Relaxed structures from a DFT study of these cases:
- P on Si's site with added H near the interface of SiO2 on Si(001) (model 3)
- P on Si's site near the interface of SiO2 on Si(001) (model 3)

They can include metastable forms and reference structures, such as a clean host or a free molecule. Learned potentials proposed many of the starting structures, and made any amorphous part.

A periodic cell (H7O69PSi132), relaxed in r2SCAN:
209
Lattice="10.8886 0 0 0 10.8886 0 0.5359 0.1607 30.0152" pbc="T T T"
O 2.795 8.219 0.133
O 8.305 2.729 0.229
Si 4.383 4.124 0.622
Si 1.639 7.126 0.584
Si 3.92 9.339 0.604
Si 1.273 1.32 0.702
Si 9.13 9.124 0.733
Si 7.237 1.584 0.758
Si 9.414 3.804 0.816
Si 7.435 7.41 0.753
Si 2.8 5.436 1.83
Si 2.821 0.067 1.949
Si 5.561 8.24 1.931
Si 5.662 2.796 2.043
Si 8.304 5.551 1.952
Si 0.078 8.233 1.956
Si 8.289 10.873 2.085
Si 10.916 2.651 2.161
Si 4.199 6.796 3.247
Si 4.211 1.417 3.317
Si 1.469 4.12 3.312
Si 1.44 9.604 3.328
Si 6.959 4.204 3.383
Si 9.695 6.822 3.365
Si 6.824 9.599 3.398
Si 9.612 1.304 3.508
Si 2.833 8.191 4.621
Si 2.839 2.772 4.682
Si 8.269 2.783 4.739
Si 0.143 5.468 4.728
Si 5.534 5.509 4.714
Si 8.262 8.202 4.682
Si 5.515 0.077 4.756
Si 0.129 10.883 4.804
Si 1.486 1.412 6.084
Si 6.895 1.443 6.094
Si 4.184 4.136 6.069
Si 9.651 4.116 6.087
Si 1.499 6.857 6.055
Si 6.906 6.866 6.076
Si 9.612 9.534 6.101
Si 4.152 9.557 6.052
Si 8.269 0.065 7.43
Si 5.541 2.793 7.447
Si 10.996 2.753 7.445
Si 2.833 5.498 7.442
Si 8.274 5.488 7.425
Si 5.537 8.235 7.432
Si 11.001 8.186 7.433
Si 2.82 10.921 7.44
Si 4.169 1.428 8.778
Si 9.643 1.39 8.826
Si 1.446 4.131 8.788
Si 6.923 4.136 8.808
Si 9.634 6.843 8.792
Si 4.198 6.86 8.812
Si 1.454 9.559 8.806
Si 6.88 9.632 8.787
Si 2.806 2.774 10.137
Si 8.262 8.251 10.088
Si 5.522 0.116 10.162
Si 8.28 2.765 10.177
Si 5.574 5.503 10.166
Si 10.975 5.47 10.163
Si 2.822 8.214 10.179
Si 11.003 10.908 10.196
Si 1.498 1.395 11.533
Si 4.173 4.136 11.485
Si 1.466 6.801 11.521
Si 6.946 6.909 11.479
Si 9.597 9.542 11.521
Si 4.175 9.635 11.512
Si 6.884 1.455 11.559
Si 9.642 4.108 11.562
Si 10.921 8.094 12.849
Si 5.568 8.284 12.81
Si 11.038 2.741 12.893
Si 5.509 2.866 12.909
Si 2.868 5.479 12.901
Si 8.26 5.536 12.854
Si 8.206 10.902 12.863
Si 2.845 10.951 12.958
P 6.664 4.489 14.013
Si 9.614 1.345 14.142
Si 4.19 7.004 14.171
Si 1.389 9.459 14.151
Si 1.576 4.039 14.269
Si 6.907 9.531 14.284
Si 4.285 1.415 14.367
Si 9.653 6.734 14.357
Si 10.872 10.768 15.434
H 7.708 3.496 15.532
Si 5.684 5.86 15.512
Si 2.763 8.23 15.557
Si 3.121 2.919 15.737
Si 11.122 5.348 15.66
Si 8.289 8.162 15.651
Si 5.649 10.924 15.724
Si 8.694 2.458 15.947
O 1.104 0.867 16.119
Si 4.289 4.595 16.77
Si 1.845 6.53 16.921
Si 4.025 9.653 16.889
Si 10.371 3.612 17.048
Si 9.45 9.669 16.965
Si 7.366 0.994 17.129
Si 6.918 7.069 17.223
Si 1.03 1.934 17.336
O 2.578 2.438 17.266
O 3.104 5.575 17.376
H 3.165 10.566 17.692
O 8.307 10.639 17.652
O 5.176 3.962 17.977
O 10.165 8.898 18.218
O 1.169 7.055 18.31
O 6.789 1.872 18.387
H 10.009 3.991 18.427
Si 5.379 8.489 18.354
O 0.509 1.091 18.62
Si 6.362 3.357 18.878
O 7.64 4.371 18.909
O 9.583 6.392 18.951
Si 10.698 7.58 18.996
Si 8.011 5.957 19.11
O 5.997 9.763 19.216
O 4.745 7.483 19.499
Si 10.985 1.131 20.179
O 5.765 3.211 20.358
O 9.376 1.041 20.452
O 11.07 8.034 20.505
O 4.735 0.786 20.71
O 7.708 6.286 20.687
Si 5.67 10.361 20.691
O 0.644 2.523 20.759
O 0.751 10.682 20.831
O 3.229 2.873 21.046
Si 4.544 7.642 21.107
Si 4.725 2.326 21.217
O 7.071 10.793 21.349
O 1.594 4.903 21.425
O 3.027 7.217 21.474
O 4.888 9.184 21.5
Si 10.966 9.344 21.453
Si 8.626 0.164 21.607
Si 1.772 3.285 21.619
O 9.384 9.624 21.692
O 5.515 6.67 21.948
Si 7.006 6.091 22.142
Si 2.35 6.018 22.324
O 6.987 4.535 22.613
O 5.251 2.481 22.744
O 0.815 9.079 22.856
O 8.767 0.936 23.013
O 1.529 2.798 23.137
O 3.519 5.202 23.096
O 7.701 6.945 23.334
O 1.39 6.614 23.473
Si 6.228 3.471 23.581
H 1.982 3.235 23.866
Si 0.675 7.959 24.006
O 10.027 7.616 24.251
O 7.251 2.547 24.42
Si 8.128 1.188 24.468
Si 3.953 5.098 24.641
O 5.359 4.313 24.66
Si 8.561 7.17 24.687
O 7.218 10.79 24.898
O 2.763 4.22 25.317
O 4.092 6.561 25.301
O 1.313 8.498 25.372
O 9.363 1.416 25.488
O 8.642 5.769 25.513
O 7.973 8.352 25.641
O 5.458 8.826 25.701
H 2.786 10.522 25.784
Si 6.906 9.548 25.901
O 0.769 2.708 26.154
Si 4.575 7.65 26.403
Si 2.14 9.382 26.444
Si 10.171 2.224 26.622
Si 2.049 3.575 26.616
O 9.345 3.581 26.97
Si 8.958 5.16 26.981
O 3.281 8.377 27.053
O 3.131 2.61 27.325
O 5.303 4.151 27.414
O 6.944 10.178 27.404
O 5.443 6.829 27.508
O 1.656 4.783 27.605
O 10.195 6.012 27.628
O 1.134 9.948 27.582
O 5.389 1.445 27.72
O 10.371 1.178 27.85
O 7.624 5.334 27.873
Si 4.581 2.815 28.003
Si 6.035 5.439 28.101
Si 6.162 0.226 28.471
Si 0.574 5.54 28.534
Si 11.036 10.766 28.57
O 9.917 9.75 29.169
O 1.351 6.754 29.268
H 7.681 7.337 29.335
O 5.097 10.191 29.274
O 7.213 0.925 29.474
O 4.418 3.109 29.59
O 10.883 4.477 29.595
H 2.321 2.42 29.716
O 5.742 5.371 29.701
O 0.944 0.358 29.889

A periodic cell (H7O69PSi132), relaxed in r2SCAN:
209
Lattice="10.8886 0 0 0 10.8886 0 0.5359 0.1607 30.0152" pbc="T T T"
O 2.806 8.18 0.142
O 8.314 2.693 0.235
Si 4.383 4.1 0.628
Si 1.649 7.091 0.595
Si 3.926 9.303 0.615
Si 1.276 1.273 0.714
Si 9.127 9.088 0.73
Si 7.24 1.553 0.76
Si 9.428 3.764 0.82
Si 7.441 7.364 0.757
Si 2.804 5.4 1.842
Si 5.566 8.194 1.935
Si 2.823 0.019 1.961
Si 5.662 2.756 2.039
Si 8.312 5.504 1.957
Si 0.078 8.195 1.954
Si 8.286 10.831 2.084
Si 10.923 2.608 2.17
Si 4.219 1.37 3.319
Si 1.478 4.074 3.318
Si 4.209 6.746 3.254
Si 1.444 9.551 3.334
Si 6.968 4.142 3.385
Si 9.705 6.776 3.364
Si 6.831 9.55 3.4
Si 9.617 1.25 3.507
Si 2.836 8.134 4.626
Si 2.845 2.72 4.684
Si 8.273 2.716 4.748
Si 0.148 5.419 4.73
Si 5.541 5.442 4.71
Si 8.269 8.149 4.681
Si 0.13 10.827 4.804
Si 5.52 10.912 4.756
Si 4.162 9.495 6.049
Si 1.488 1.356 6.076
Si 6.902 1.367 6.109
Si 4.19 4.075 6.075
Si 9.658 4.059 6.081
Si 1.504 6.798 6.063
Si 6.92 6.791 6.061
Si 9.62 9.475 6.106
Si 5.549 2.727 7.45
Si 10.999 2.695 7.438
Si 2.835 5.435 7.449
Si 8.286 5.424 7.423
Si 5.545 8.144 7.406
Si 11.003 8.123 7.44
Si 2.819 10.858 7.422
Si 8.271 10.868 7.453
Si 4.177 1.344 8.762
Si 9.641 1.344 8.818
Si 1.446 4.064 8.793
Si 6.933 4.075 8.805
Si 4.211 6.797 8.81
Si 9.65 6.763 8.804
Si 1.461 9.504 8.798
Si 6.9 9.48 8.785
Si 2.812 2.697 10.118
Si 8.273 8.111 10.149
Si 5.521 10.855 10.091
Si 8.276 2.71 10.185
Si 5.579 5.429 10.168
Si 10.985 5.403 10.189
Si 2.831 8.155 10.165
Si 11 10.859 10.169
Si 6.862 1.3 11.445
Si 1.496 1.336 11.513
Si 4.178 4.053 11.459
Si 1.499 6.753 11.523
Si 9.621 9.482 11.498
Si 4.177 9.559 11.514
Si 9.629 4.059 11.598
Si 6.933 6.765 11.572
Si 5.462 2.621 12.775
Si 10.999 8.114 12.829
Si 5.581 8.223 12.824
Si 8.208 10.844 12.8
Si 11.067 2.704 12.875
Si 2.918 5.423 12.884
Si 2.851 10.916 12.939
Si 8.357 5.498 13.011
H 6.366 3.53 13.525
Si 9.567 1.347 14.068
Si 1.447 9.454 14.131
Si 1.584 4.046 14.245
Si 4.297 6.87 14.197
Si 9.726 6.84 14.35
Si 6.901 9.531 14.261
Si 4.215 1.39 14.35
P 7.677 4.796 15.082
Si 10.884 10.783 15.382
Si 2.836 8.176 15.517
Si 8.455 2.721 15.626
Si 11.134 5.388 15.606
Si 3.108 2.966 15.736
Si 5.791 5.862 15.744
Si 8.284 8.223 15.654
Si 5.601 10.921 15.671
O 1.084 0.91 16.07
Si 10.225 3.638 16.864
Si 4.252 4.627 16.878
Si 1.818 6.566 16.896
Si 4.006 9.659 16.881
Si 9.419 9.793 16.914
Si 7.269 1.179 16.952
O 2.46 2.539 17.242
Si 0.923 1.992 17.265
Si 6.915 7.245 17.314
O 3.042 5.607 17.429
O 8.365 10.945 17.453
H 3.068 10.592 17.565
O 5.019 4.005 18.169
H 9.807 4.031 18.224
O 1.095 7.218 18.205
O 10.02 9.025 18.235
O 6.758 2.009 18.26
Si 5.379 8.624 18.417
O 0.407 1.166 18.562
Si 6.331 3.431 18.905
O 7.568 4.49 18.877
O 9.57 6.467 18.943
Si 10.638 7.698 18.951
Si 7.992 6.058 19.127
O 5.969 9.913 19.264
O 4.771 7.591 19.555
Si 10.969 1.234 20.143
O 5.886 3.162 20.42
O 9.374 1.187 20.493
O 11.059 8.138 20.451
O 0.706 2.62 20.659
O 7.734 6.325 20.724
O 4.667 0.839 20.809
Si 5.661 10.459 20.761
O 0.732 10.78 20.792
O 3.288 3.026 21.005
Si 4.583 7.715 21.165
Si 4.739 2.394 21.256
O 1.606 4.999 21.406
Si 10.946 9.438 21.408
O 7.06 10.948 21.379
O 3.06 7.302 21.519
Si 8.625 0.277 21.623
Si 1.806 3.379 21.559
O 4.952 9.245 21.58
O 9.362 9.723 21.641
O 5.541 6.715 21.989
Si 7.033 6.131 22.177
Si 2.356 6.094 22.333
O 7.004 4.578 22.658
O 5.213 2.564 22.796
O 0.781 9.156 22.814
O 8.783 0.985 23.06
O 1.546 2.842 23.058
O 3.502 5.256 23.116
O 7.753 6.985 23.352
O 1.372 6.694 23.459
Si 6.224 3.525 23.623
H 2 3.249 23.805
Si 0.686 8.055 23.987
O 10.052 7.716 24.317
Si 8.101 1.208 24.501
O 7.227 2.571 24.456
O 5.362 4.388 24.691
Si 3.93 5.124 24.66
Si 8.593 7.212 24.715
O 7.188 10.799 24.897
O 2.756 4.197 25.304
O 4.026 6.577 25.346
O 1.392 8.622 25.306
O 9.316 1.411 25.547
O 8.691 5.801 25.524
O 7.961 8.367 25.669
O 5.442 8.819 25.708
Si 6.884 9.555 25.905
H 2.844 10.612 25.887
O 0.753 2.683 26.144
Si 4.549 7.661 26.43
Si 2.165 9.446 26.459
Si 2.03 3.559 26.6
Si 10.159 2.225 26.65
O 9.355 3.599 26.987
Si 8.957 5.175 26.995
O 3.271 8.413 27.084
O 3.107 2.604 27.329
O 5.276 4.144 27.422
O 6.923 10.182 27.405
O 5.413 6.827 27.53
O 1.621 4.777 27.572
O 1.107 9.959 27.575
O 5.362 1.435 27.735
O 10.172 6.021 27.688
O 7.597 5.333 27.846
O 10.367 1.193 27.89
Si 4.555 2.807 28.011
Si 6.013 5.432 28.103
Si 6.144 0.218 28.48
Si 0.569 5.517 28.546
Si 11.018 10.759 28.584
O 9.9 9.731 29.168
O 1.369 6.716 29.278
H 7.685 7.29 29.339
O 5.094 10.172 29.29
O 7.208 0.912 29.471
O 4.395 3.098 29.598
O 10.905 4.435 29.603
H 2.324 2.359 29.715
O 5.744 5.347 29.707
O 0.929 0.314 29.914

A periodic cell (H7O69PSi132, charge +1, net moment 1 μB), relaxed in r2SCAN:
209
Lattice="10.8886 0 0 0 10.8886 0 0.5359 0.1607 30.0152" pbc="T T T"
O 2.811 8.201 0.148
O 8.32 2.713 0.242
Si 4.4 4.111 0.621
Si 1.656 7.108 0.593
Si 3.932 9.323 0.614
Si 1.284 1.295 0.706
Si 9.141 9.106 0.737
Si 7.25 1.569 0.762
Si 9.434 3.784 0.824
Si 7.449 7.386 0.76
Si 2.818 5.418 1.838
Si 5.575 8.219 1.936
Si 2.831 0.046 1.96
Si 5.676 2.78 2.05
Si 8.321 5.529 1.962
Si 0.092 8.215 1.963
Si 8.301 10.853 2.092
Si 0.043 2.627 2.171
Si 4.226 1.398 3.32
Si 1.486 4.099 3.313
Si 4.217 6.773 3.253
Si 1.454 9.581 3.337
Si 6.98 4.176 3.393
Si 9.712 6.801 3.37
Si 6.838 9.577 3.402
Si 9.626 1.28 3.515
Si 2.849 8.167 4.63
Si 2.854 2.751 4.685
Si 0.161 5.446 4.731
Si 5.554 5.484 4.716
Si 8.277 8.18 4.685
Si 5.53 0.055 4.759
Si 8.288 2.753 4.759
Si 0.143 10.859 4.811
Si 1.502 1.39 6.084
Si 6.909 1.407 6.108
Si 4.204 4.11 6.069
Si 9.68 4.092 6.096
Si 1.515 6.83 6.06
Si 6.926 6.838 6.075
Si 4.171 9.533 6.056
Si 9.627 9.51 6.104
Si 2.856 5.473 7.442
Si 8.296 5.462 7.424
Si 5.556 8.204 7.431
Si 11.015 8.162 7.435
Si 2.834 10.899 7.438
Si 8.283 10.914 7.448
Si 0.139 2.73 7.46
Si 5.552 2.765 7.454
Si 4.187 1.391 8.786
Si 9.655 1.371 8.823
Si 1.499 4.099 8.804
Si 6.942 4.11 8.801
Si 4.213 6.839 8.811
Si 9.661 6.808 8.794
Si 1.469 9.54 8.8
Si 6.905 9.569 8.804
Si 8.286 8.185 10.123
Si 5.537 0.062 10.153
Si 2.851 2.74 10.179
Si 8.29 2.745 10.178
Si 11.018 5.446 10.153
Si 5.593 5.475 10.157
Si 2.836 8.2 10.172
Si 11.012 10.892 10.186
Si 1.495 1.368 11.542
Si 6.895 1.404 11.536
Si 4.233 4.122 11.517
Si 9.676 4.091 11.537
Si 1.495 6.786 11.512
Si 6.94 6.848 11.517
Si 9.621 9.521 11.511
Si 4.184 9.607 11.517
Si 10.95 8.092 12.831
Si 5.574 8.253 12.818
Si 8.214 10.875 12.85
Si 11.03 2.731 12.902
Si 5.555 2.785 12.941
Si 2.898 5.464 12.887
Si 8.326 5.49 12.88
Si 2.854 10.945 12.953
Si 9.552 1.37 14.135
Si 1.422 9.449 14.129
Si 1.578 4.061 14.238
P 6.955 4.199 14.205
Si 4.273 6.907 14.183
Si 6.892 9.526 14.277
Si 4.23 1.421 14.401
Si 9.666 6.786 14.354
Si 10.869 10.776 15.396
Si 2.814 8.186 15.529
Si 11.134 5.396 15.606
Si 5.781 5.738 15.58
Si 8.264 8.181 15.662
Si 5.582 10.891 15.703
Si 8.226 2.884 15.75
Si 3.055 2.963 15.769
O 1.096 0.861 16.104
H 7.44 3.834 16.674
Si 10.183 3.654 16.819
Si 4.27 4.591 16.847
Si 1.833 6.558 16.907
Si 4.009 9.615 16.911
Si 9.426 9.736 16.923
Si 7.243 1.11 17.008
Si 0.856 1.976 17.258
O 2.37 2.582 17.264
Si 6.94 7.055 17.253
O 3.098 5.622 17.386
O 8.363 10.885 17.444
H 3.112 10.536 17.663
O 5.1 3.999 18.107
H 9.807 4.045 18.192
O 1.113 7.165 18.232
O 10.04 8.965 18.23
O 6.766 1.921 18.341
Si 5.385 8.483 18.383
O 11.211 1.182 18.556
Si 6.342 3.377 18.932
O 7.609 4.4 19.025
O 9.58 6.422 18.965
Si 10.652 7.65 18.976
Si 8.017 5.977 19.177
O 6.007 9.767 19.223
O 4.768 7.467 19.516
Si 10.918 1.199 20.15
O 5.785 3.144 20.408
O 9.325 1.117 20.485
O 11.07 8.101 20.466
O 4.695 0.763 20.735
O 0.641 2.577 20.688
O 7.73 6.339 20.742
Si 5.663 10.361 20.709
O 0.715 10.745 20.76
O 3.223 2.88 21.057
Si 4.551 7.629 21.127
Si 4.704 2.301 21.256
O 1.59 4.929 21.399
Si 10.958 9.408 21.42
O 7.051 10.821 21.364
O 3.026 7.226 21.466
O 4.906 9.167 21.509
Si 8.604 0.204 21.631
Si 1.756 3.31 21.595
O 9.376 9.671 21.667
O 5.507 6.647 21.968
Si 7.004 6.09 22.185
Si 2.329 6.038 22.319
O 6.983 4.526 22.626
O 5.224 2.47 22.781
O 0.817 9.138 22.815
O 8.749 0.945 23.048
O 1.466 2.816 23.1
O 3.48 5.216 23.106
O 1.35 6.659 23.436
O 7.684 6.945 23.378
Si 6.212 3.47 23.601
H 1.926 3.221 23.843
Si 0.666 8.019 23.972
O 10.012 7.703 24.228
Si 8.105 1.19 24.503
O 7.227 2.549 24.452
Si 3.927 5.101 24.646
O 5.343 4.334 24.66
Si 8.577 7.194 24.706
O 7.199 10.785 24.918
O 2.75 4.201 25.315
O 4.06 6.56 25.315
O 1.33 8.55 25.328
O 9.336 1.415 25.526
O 8.715 5.789 25.517
O 7.97 8.349 25.675
O 5.449 8.816 25.715
H 2.804 10.555 25.813
Si 6.895 9.54 25.92
O 0.763 2.687 26.162
Si 4.553 7.647 26.413
Si 2.14 9.405 26.436
Si 10.164 2.223 26.645
Si 2.042 3.559 26.617
O 9.357 3.592 26.993
Si 8.972 5.171 26.992
O 3.26 8.385 27.056
O 3.126 2.603 27.336
O 5.299 4.143 27.418
O 6.939 10.167 27.423
O 5.412 6.823 27.525
O 1.647 4.773 27.6
O 1.115 9.951 27.569
O 5.389 1.438 27.73
O 10.191 6.017 27.68
O 7.614 5.351 27.845
O 10.364 1.184 27.881
Si 4.579 2.808 28.007
Si 6.028 5.437 28.096
Si 6.161 0.221 28.481
Si 0.583 5.527 28.549
Si 11.033 10.761 28.574
O 9.92 9.739 29.179
O 1.372 6.734 29.283
H 7.696 7.309 29.343
O 5.099 10.189 29.293
O 7.216 0.917 29.485
O 4.424 3.098 29.599
O 10.913 4.456 29.617
H 2.336 2.399 29.727
O 5.76 5.357 29.704
O 0.955 0.334 29.896

A periodic cell (H7O69PSi132, charge +1, net moment 1 μB), relaxed in r2SCAN:
209
Lattice="10.8886 0 0 0 10.8886 0 0.5359 0.1607 30.0152" pbc="T T T"
O 2.834 8.169 0.147
O 8.347 2.683 0.238
Si 4.408 4.1 0.626
Si 1.675 7.082 0.594
Si 3.951 9.294 0.614
Si 1.301 1.254 0.705
Si 7.469 7.348 0.747
Si 9.149 9.077 0.72
Si 7.265 1.549 0.755
Si 9.465 3.751 0.813
Si 2.832 5.393 1.846
Si 8.345 5.491 1.948
Si 5.597 8.18 1.925
Si 5.692 2.752 2.038
Si 0.102 8.187 1.95
Si 2.848 10.895 1.96
Si 8.313 10.819 2.077
Si 0.072 2.596 2.165
Si 4.244 6.735 3.248
Si 4.251 1.357 3.309
Si 1.512 4.061 3.313
Si 1.475 9.535 3.329
Si 7.011 4.13 3.378
Si 9.736 6.76 3.356
Si 6.861 9.534 3.391
Si 9.654 1.233 3.492
Si 2.87 8.119 4.622
Si 2.879 2.704 4.677
Si 8.317 2.697 4.741
Si 0.181 5.402 4.723
Si 5.582 5.431 4.7
Si 8.299 8.131 4.671
Si 5.551 10.895 4.747
Si 0.163 10.811 4.797
Si 4.196 9.48 6.042
Si 1.528 1.334 6.067
Si 6.942 1.347 6.091
Si 9.708 4.032 6.079
Si 4.237 4.056 6.055
Si 1.541 6.777 6.051
Si 6.955 6.775 6.057
Si 9.655 9.451 6.089
Si 0.17 2.672 7.446
Si 5.587 2.704 7.434
Si 2.886 5.415 7.427
Si 8.324 5.395 7.407
Si 0.152 8.105 7.424
Si 5.574 8.127 7.404
Si 2.855 10.841 7.422
Si 8.306 10.844 7.434
Si 4.228 1.32 8.756
Si 9.683 1.306 8.796
Si 1.548 4.026 8.787
Si 6.967 4.051 8.785
Si 9.701 6.725 8.775
Si 4.231 6.781 8.805
Si 1.494 9.481 8.787
Si 6.94 9.462 8.772
Si 8.317 2.679 10.149
Si 0.188 5.378 10.135
Si 5.609 5.41 10.144
Si 8.309 8.072 10.106
Si 5.554 10.831 10.096
Si 2.911 2.672 10.158
Si 2.851 8.139 10.172
Si 11.034 10.829 10.167
Si 6.925 1.27 11.437
Si 1.553 1.299 11.498
Si 9.732 4.013 11.495
Si 4.282 4.051 11.525
Si 1.535 6.716 11.528
Si 6.958 6.747 11.527
Si 9.652 9.413 11.462
Si 4.21 9.531 11.518
Si 11.108 2.664 12.847
Si 10.957 8.017 12.835
Si 5.599 8.175 12.825
Si 8.233 10.754 12.765
Si 5.605 2.619 12.861
Si 2.955 5.408 12.918
Si 8.357 5.362 12.863
Si 2.868 10.878 12.95
Si 9.679 1.182 13.978
P 7.182 3.784 14.002
Si 1.434 9.377 14.142
Si 1.57 4.045 14.235
Si 4.279 6.9 14.246
Si 9.614 6.738 14.347
Si 6.89 9.501 14.254
Si 4.218 1.406 14.381
Si 8.446 2.538 15.387
Si 10.911 10.701 15.4
H 6.581 5.084 15.457
Si 11.081 5.38 15.587
Si 2.803 8.145 15.556
Si 8.249 8.193 15.662
Si 5.563 10.877 15.666
Si 3.074 3.015 15.768
Si 5.594 6.088 16.006
O 1.06 0.889 16.072
Si 10.064 3.622 16.713
Si 7.233 1.164 16.871
Si 1.721 6.563 16.937
Si 3.967 9.65 16.904
Si 9.389 9.776 16.918
Si 4.132 4.688 17.022
Si 0.809 2.007 17.22
O 2.326 2.609 17.229
Si 6.921 7.361 17.436
O 8.336 10.952 17.396
H 3.036 10.625 17.536
O 2.831 5.536 17.567
H 9.509 3.969 18.033
O 6.77 2.11 18.108
O 1.008 7.307 18.187
O 4.929 4.008 18.263
O 9.9 9.035 18.285
O 11.169 1.23 18.533
Si 5.358 8.713 18.488
Si 6.294 3.437 18.908
O 7.487 4.546 18.916
O 9.545 6.45 18.961
Si 10.564 7.723 18.988
Si 7.962 6.087 19.194
O 5.884 10.023 19.325
O 4.772 7.641 19.592
Si 10.924 1.278 20.135
O 5.917 3.036 20.409
O 9.338 1.251 20.526
O 11 8.162 20.477
O 0.721 2.645 20.621
O 0.689 10.806 20.742
O 7.748 6.365 20.784
Si 5.619 10.494 20.858
O 4.577 0.829 20.95
O 3.302 3.092 20.983
Si 4.579 7.723 21.209
Si 4.717 2.404 21.293
O 7.028 0.118 21.427
O 1.585 5.026 21.402
Si 10.912 9.484 21.414
Si 1.808 3.408 21.537
O 3.048 7.322 21.529
Si 8.598 0.335 21.659
O 4.977 9.234 21.657
O 9.333 9.78 21.659
O 5.524 6.689 22.003
Si 7.025 6.143 22.225
Si 2.329 6.118 22.34
O 7.02 4.582 22.673
O 5.186 2.626 22.823
O 0.774 9.211 22.805
O 1.555 2.842 23.025
O 8.771 1.038 23.094
O 3.468 5.279 23.128
O 1.337 6.733 23.446
O 7.716 7.006 23.403
Si 6.218 3.557 23.654
H 2.007 3.235 23.78
Si 0.672 8.104 23.977
O 10.03 7.784 24.295
Si 8.081 1.231 24.536
O 7.194 2.587 24.498
O 5.367 4.455 24.698
Si 3.912 5.148 24.667
Si 8.599 7.242 24.739
O 7.179 10.807 24.905
O 2.764 4.183 25.299
O 1.388 8.656 25.296
O 3.985 6.598 25.359
O 8.744 5.827 25.532
O 9.291 1.426 25.588
O 7.965 8.38 25.707
O 5.441 8.823 25.713
Si 6.88 9.563 25.916
H 2.849 10.64 25.876
O 0.751 2.679 26.148
Si 4.534 7.677 26.436
Si 2.166 9.477 26.449
Si 2.029 3.559 26.596
Si 10.157 2.24 26.672
O 9.37 3.622 27.011
Si 8.969 5.197 27.007
O 3.265 8.445 27.088
O 3.101 2.613 27.345
O 5.272 4.149 27.425
O 6.924 10.191 27.414
O 1.617 4.792 27.547
O 5.39 6.835 27.538
O 1.109 9.99 27.565
O 5.362 1.442 27.741
O 10.168 6.04 27.733
O 7.59 5.356 27.825
O 10.37 1.214 27.919
Si 4.554 2.813 28.015
Si 6.008 5.442 28.095
Si 6.148 0.229 28.483
Si 0.584 5.519 28.547
Si 11.022 10.769 28.586
O 9.911 9.727 29.163
O 1.397 6.708 29.283
H 7.713 7.273 29.331
O 5.105 10.18 29.298
O 7.217 0.919 29.472
O 4.406 3.099 29.607
O 10.949 4.42 29.606
H 2.352 2.325 29.698
O 5.761 5.35 29.706
O 0.932 0.298 29.93
